Compound & Case & Functional & Remark & Shortest bond from adsorbate N to surface Ta [angstrom] & Shortest bond from adsorbate O to surface Ta [angstrom] & Largest Δr(N–O) upon adsorption [angstrom] & Largest change in N-N bond length on adsorption [angstrom] \\
\hline
adsorption structure of N$_{2}$O on unterminated cubic TaN(100), distorted & associative (non-dissociative) adsorption at 0.65 nm⁻² & r2SCAN+rVV10 & the thin slab distorts; the surface is metastable, as it has a lower form; at best metastable, as a reacted form is lower in r2SCAN+rVV10 & 1.89 & 1.97 & 0.296 & 0.249 \\